[r2SCAN] Nb15Mo (Cmmm): reflectance at 450 nm = 58 %, reflectance at 550 nm = 56 %, reflectance at 633 nm = 57 %, reflectance at 650 nm = 57 %
[r2SCAN] monoclinic La2Au2Zn3 (#12): reflectance at 450 nm = 50 %, reflectance at 550 nm = 61 %, reflectance at 633 nm = 65 %, reflectance at 650 nm = 66 %
[r2SCAN] orthorhombic Mg3Pt3Al (#65): reflectance at 450 nm = 52 %, reflectance at 550 nm = 58 %, reflectance at 633 nm = 68 %, reflectance at 650 nm = 69 %
[r2SCAN] orthorhombic Ag4Zn2Al (#65): reflectance at 450 nm = 64 %, reflectance at 550 nm = 67 %, reflectance at 633 nm = 66 %, reflectance at 650 nm = 67 %
[r2SCAN] hexagonal Cr2AlB6 (#191): reflectance at 450 nm = 48 %, reflectance at 550 nm = 52 %, reflectance at 633 nm = 49 %, reflectance at 650 nm = 49 %
[r2SCAN] tetragonal Mg2Ni2AgZn5 (#127): reflectance at 450 nm = 63 %, reflectance at 550 nm = 58 %, reflectance at 633 nm = 66 %, reflectance at 650 nm = 68 %
[r2SCAN] hexagonal BaAgZn (#194): reflectance at 450 nm = 62 %, reflectance at 550 nm = 66 %, reflectance at 633 nm = 69 %, reflectance at 650 nm = 69 %
[r2SCAN] orthorhombic Mo4N3 (#44): reflectance at 450 nm = 50 %, reflectance at 550 nm = 54 %, reflectance at 633 nm = 55 %, reflectance at 650 nm = 56 %
[r2SCAN] Ag5Al (Cm): reflectance at 450 nm = 72 %, reflectance at 550 nm = 83 %, reflectance at 633 nm = 84 %, reflectance at 650 nm = 84 %
[r2SCAN] hexagonal PdCu6Sn (#187): reflectance at 450 nm = 61 %, reflectance at 550 nm = 71 %, reflectance at 633 nm = 74 %, reflectance at 650 nm = 74 %
[r2SCAN] ScHfPd2Al4 (Amm2): reflectance at 450 nm = 50 %, reflectance at 550 nm = 54 %, reflectance at 633 nm = 56 %, reflectance at 650 nm = 57 %
[r2SCAN] tetragonal Lu4AsS3 (#139): reflectance at 450 nm = 12 %, reflectance at 550 nm = 36 %, reflectance at 633 nm = 73 %, reflectance at 650 nm = 77 %
[r2SCAN] ε-Cu3Sn (Cmcm): reflectance at 450 nm = 61 %, reflectance at 550 nm = 57 %, reflectance at 633 nm = 50 %, reflectance at 650 nm = 50 %
[r2SCAN] orthorhombic Ag5Au6Ga (#65): reflectance at 450 nm = 49 %, reflectance at 550 nm = 76 %, reflectance at 633 nm = 87 %, reflectance at 650 nm = 88 %
[r2SCAN] Ba2Ir2Ge2B (C2/m): reflectance at 450 nm = 39 %, reflectance at 550 nm = 34 %, reflectance at 633 nm = 38 %, reflectance at 650 nm = 38 %
[r2SCAN] hexagonal Hf3O (#182): reflectance at 450 nm = 51 %, reflectance at 550 nm = 47 %, reflectance at 633 nm = 46 %, reflectance at 650 nm = 46 %
[r2SCAN] V2CrRu (P4/mmm): reflectance at 450 nm = 60 %, reflectance at 550 nm = 62 %, reflectance at 633 nm = 59 %, reflectance at 650 nm = 58 %
[r2SCAN] orthorhombic La6Au5Ge (#71): reflectance at 450 nm = 47 %, reflectance at 550 nm = 55 %, reflectance at 633 nm = 61 %, reflectance at 650 nm = 62 %
[r2SCAN] tetragonal La2Ni3CuSn4 (#115): reflectance at 450 nm = 41 %, reflectance at 550 nm = 44 %, reflectance at 633 nm = 44 %, reflectance at 650 nm = 43 %
[r2SCAN+rVV10] monoclinic InTe5 (#8): reflectance at 450 nm = 79 %, reflectance at 550 nm = 77 %, reflectance at 633 nm = 76 %, reflectance at 650 nm = 75 %
[r2SCAN+rVV10] cubic Er4Sb3 (#220): reflectance at 450 nm = 38 %, reflectance at 550 nm = 33 %, reflectance at 633 nm = 41 %, reflectance at 650 nm = 41 %
[r2SCAN] tetragonal Hf2Zr6Pd3Ag (#123): reflectance at 450 nm = 58 %, reflectance at 550 nm = 60 %, reflectance at 633 nm = 63 %, reflectance at 650 nm = 63 %
[r2SCAN] Ti4WIr (P-3m1): reflectance at 450 nm = 56 %, reflectance at 550 nm = 56 %, reflectance at 633 nm = 60 %, reflectance at 650 nm = 59 %
[r2SCAN] tetragonal BaCa2Mg2 (#127): reflectance at 450 nm = 49 %, reflectance at 550 nm = 58 %, reflectance at 633 nm = 60 %, reflectance at 650 nm = 61 %
[r2SCAN] Zr4TiRu5 (P4/mmm): reflectance at 450 nm = 52 %, reflectance at 550 nm = 53 %, reflectance at 633 nm = 54 %, reflectance at 650 nm = 54 %
[r2SCAN] orthorhombic LaPd10Cu2 (#69): reflectance at 450 nm = 52 %, reflectance at 550 nm = 55 %, reflectance at 633 nm = 57 %, reflectance at 650 nm = 58 %
[r2SCAN] Co2Pd6Cu (P-6m2): reflectance at 450 nm = 62 %, reflectance at 550 nm = 64 %, reflectance at 633 nm = 66 %, reflectance at 650 nm = 67 %
[r2SCAN] orthorhombic Mg2Ag8Zn (#44): reflectance at 450 nm = 79 %, reflectance at 550 nm = 88 %, reflectance at 633 nm = 89 %, reflectance at 650 nm = 89 %
[r2SCAN] tetragonal Mg4NbRh5 (#123): reflectance at 450 nm = 51 %, reflectance at 550 nm = 55 %, reflectance at 633 nm = 53 %, reflectance at 650 nm = 54 %
[r2SCAN] Ni3Zn5 (Cmmm): reflectance at 450 nm = 44 %, reflectance at 550 nm = 43 %, reflectance at 633 nm = 55 %, reflectance at 650 nm = 57 %
[r2SCAN] La2Pd4AgZn3 (P-4m2): reflectance at 450 nm = 48 %, reflectance at 550 nm = 49 %, reflectance at 633 nm = 62 %, reflectance at 650 nm = 64 %
[r2SCAN] Sr2Ag2Ge (C2/m): reflectance at 450 nm = 44 %, reflectance at 550 nm = 53 %, reflectance at 633 nm = 53 %, reflectance at 650 nm = 53 %